Simulation summary

When a neutral W vacancy defect in NbWCrMn [F-43m, cubic] (supercell size: 32 atoms) is calculated with PBEsol, the average DOS within approximately ±0.4 eV of the Fermi level is 0.779 states/eV per atom, the net spin magnetic moment per cell is 0.022 μ_B, the maximum atom-resolved spin moment is 0.002 μ_B and the spin polarization around the Fermi energy is -0.67 %. When Se replacing P in BaScP2O8 [P-3m1, trigonal] (1 in every 6 substituted) is calculated with r2SCAN+SOC, the average DOS within approximately ±0.4 eV of the Fermi level is 0.584 states/eV per atom.